DFT results

According to r2SCAN, a neutral Ag vacancy (VAg) in AgAuCa2 in No. 225 (32-atom cell) has an average outward relaxation of the first-neighbor shell around the defect of -0.012 Å and a maximum atomic displacement in the host lattice of 0.016 Å. According to r2SCAN, a neutral Ge vacancy (VGe) in CuGeMn2 in No. 123 (32-atom cell) has an average outward relaxation of the first-neighbor shell around the defect of -0.013 Å and a maximum atomic displacement in the host lattice of 0.063 Å. At the r2SCAN level, a neutral Ru vacancy (next to 6 Ru, 1 Sc and 7 Sn) in ScRu3Sn2 in P-3m1 (36-atom cell) shows an average outward relaxation of the first-neighbor shell around the defect of -0.011 Å and a maximum atomic displacement in the host lattice of 0.028 Å. According to r2SCAN, a neutral Zn vacancy (VZn) (3-fold site) in LaN3Zn3 in No. 194 (42-atom cell) has an average outward relaxation of the first-neighbor shell around the defect of 0.201 Å and a maximum atomic displacement in the host lattice of 0.201 Å. According to r2SCAN, a neutral Zn-on-Ga antisite defect (ZnGa) in Ga2YZn in No. 123 (32-atom cell) has an average outward relaxation of the first-neighbor shell around the defect of -0.023 Å and a maximum atomic displacement in the host lattice of 0.065 Å. At the r2SCAN level, a neutral Cu vacancy (VCu) in Al2CuTi in No. 1 (36-atom cell) shows an average outward relaxation of the first-neighbor shell around the defect of 0.005 Å and a maximum atomic displacement in the host lattice of 0.075 Å. According to r2SCAN, a neutral Sn-on-Ag antisite (4-fold site) in La2Ag3CuSn4 in P-4m2 (30-atom cell) has an average outward relaxation of the first-neighbor shell around the defect of 0.122 Å and a maximum atomic displacement in the host lattice of 0.126 Å. At the r2SCAN level, a neutral Ga-on-In antisite defect (GaIn) (site 2 of 2) in Al2Ga3In3P8 in No. 81 (32-atom cell) shows an average outward relaxation of the first-neighbor shell around the defect of -0.133 Å and a maximum atomic displacement in the host lattice of 0.134 Å. At the r2SCAN level, a neutral Co vacancy (VCo) in tetragonal CoO6OsSr2 (40-atom cell) shows an average outward relaxation of the first-neighbor shell around the defect of 0.133 Å and a maximum atomic displacement in the host lattice of 0.158 Å. At the r2SCAN level, a neutral Al vacancy (VAl) in Al3Au2CuHf3 in No. 157 (27-atom cell) shows an average outward relaxation of the first-neighbor shell around the defect of -0.019 Å and a maximum atomic displacement in the host lattice of 0.084 Å. At the HSE06 level, a neutral O vacancy (VO) (site 12 of 12) in Al5CdGa5O16 in No. 8 (27-atom cell) shows an average outward relaxation of the first-neighbor shell around the defect of 0.024 Å and a maximum atomic displacement in the host lattice of 0.252 Å. According to r2SCAN, a neutral W vacancy (site 2 of 2) in TaNb3W2C3 in P3m1 (36-atom cell) has an average outward relaxation of the first-neighbor shell around the defect of 0.030 Å and a maximum atomic displacement in the host lattice of 0.112 Å. At the r2SCAN level, a neutral Ga vacancy (VGa) (site 2 of 2) in CGa4N3Zr8 in No. 164 (48-atom cell) shows an average outward relaxation of the first-neighbor shell around the defect of -0.020 Å and a maximum atomic displacement in the host lattice of 0.098 Å. At the r2SCAN level, a neutral In vacancy (VIn) (site 1 of 3) in GaIn5P4Sb2 in No. 21 (24-atom cell) shows an average outward relaxation of the first-neighbor shell around the defect of -0.371 Å and a maximum atomic displacement in the host lattice of 0.563 Å. At the r2SCAN level, a neutral Al-on-Au antisite defect (AlAu) (12-fold site) in Al2Au3 in No. 166 (35-atom cell) shows an average outward relaxation of the first-neighbor shell around the defect of -0.043 Å and a maximum atomic displacement in the host lattice of 0.085 Å. At the r2SCAN+D3(BJ) level, a neutral Ta vacancy in TaWS4 in R3m (24-atom cell) shows an average outward relaxation of the first-neighbor shell around the defect of 0.035 Å and a maximum atomic displacement in the host lattice of 0.079 Å. According to r2SCAN, a neutral P vacancy (VP) (site 6 of 6) in Al5Ga3P8 in No. 38 (32-atom cell) has an average outward relaxation of the first-neighbor shell around the defect of -0.165 Å and a maximum atomic displacement in the host lattice of 0.180 Å. According to r2SCAN, a neutral Y-on-Zn antisite defect (YZn) in Si4Y3Zn2 in No. 12 (27-atom cell) has an average outward relaxation of the first-neighbor shell around the defect of 0.060 Å and a maximum atomic displacement in the host lattice of 0.354 Å. At the r2SCAN level, a neutral Ga-on-Al antisite defect (GaAl) in AlGaRu4Sc2 in No. 123 (32-atom cell) shows an average outward relaxation of the first-neighbor shell around the defect of 0.001 Å and a maximum atomic displacement in the host lattice of 0.002 Å. At the r2SCAN level, a neutral Co-on-Ta antisite defect (CoTa) in Co2NbRu4Ta in No. 25 (32-atom cell) shows an average outward relaxation of the first-neighbor shell around the defect of -0.070 Å and a maximum atomic displacement in the host lattice of 0.089 Å. According to r2SCAN, a neutral Sc vacancy (VSc) in Cd3InO6Sc in No. 160 (44-atom cell) has an average outward relaxation of the first-neighbor shell around the defect of 0.548 Å and a maximum atomic displacement in the host lattice of 1.346 Å. At the r2SCAN level, a neutral Ge-on-Rh antisite defect (GeRh) (14-fold site) in Ge2Mg2Rh3 in No. 166 (28-atom cell) shows an average outward relaxation of the first-neighbor shell around the defect of 0.035 Å and a maximum atomic displacement in the host lattice of 0.157 Å. According to r2SCAN, a neutral Tl vacancy in K2TlInO4 in P2/m (32-atom cell) has an average outward relaxation of the first-neighbor shell around the defect of 0.218 Å and a maximum atomic displacement in the host lattice of 0.226 Å. At the r2SCAN level, a neutral Bi vacancy (site 1 of 2) in Sr8PtBi5 in I-4 (28-atom cell) shows an average outward relaxation of the first-neighbor shell around the defect of 0.131 Å and a maximum atomic displacement in the host lattice of 0.210 Å. According to PBEsol, a neutral H vacancy (VH) (next to 6 H and 3 Lu) in hexagonal lutetium trihydride (24-atom cell) has an average outward relaxation of the first-neighbor shell around the defect of -0.096 Å and a maximum atomic displacement in the host lattice of 0.171 Å. At the r2SCAN level, a neutral W-on-Rh antisite defect (WRh) in Ir2RhW in No. 38 (32-atom cell) shows an average outward relaxation of the first-neighbor shell around the defect of 0.001 Å and a maximum atomic displacement in the host lattice of 0.015 Å. At the r2SCAN level, a neutral Cd vacancy in CdHgZn2Se4 in Pmm2 (32-atom cell) shows an average outward relaxation of the first-neighbor shell around the defect of -0.192 Å and a maximum atomic displacement in the host lattice of 0.228 Å. According to r2SCAN, a neutral Sr vacancy (VSr) in AuO2Sr in No. 12 (24-atom cell) has an average outward relaxation of the first-neighbor shell around the defect of 0.185 Å and a maximum atomic displacement in the host lattice of 0.347 Å. According to r2SCAN, a neutral Se vacancy in a sheet of TeSe2 (36-atom cell) has an average outward relaxation of the first-neighbor shell around the defect of -0.042 Å. At the r2SCAN level, a neutral Au-on-Ag antisite defect (AuAg) (site 6 of 7) in Ag14AuZn in No. 38 (32-atom cell) shows an average outward relaxation of the first-neighbor shell around the defect of -0.002 Å and a maximum atomic displacement in the host lattice of 0.053 Å. At the r2SCAN level, a neutral Sc vacancy (VSc) (next to 3 Al, 7 Ga and 3 Pt) in AlGa3Pt2Sc2 in No. 8 (32-atom cell) shows an average outward relaxation of the first-neighbor shell around the defect of -0.056 Å and a maximum atomic displacement in the host lattice of 0.206 Å. At the r2SCAN level, a neutral Y-on-Mg antisite defect (YMg) in Mg2Pd4YZn in No. 166 (32-atom cell) shows an average outward relaxation of the first-neighbor shell around the defect of 0.086 Å and a maximum atomic displacement in the host lattice of 0.451 Å.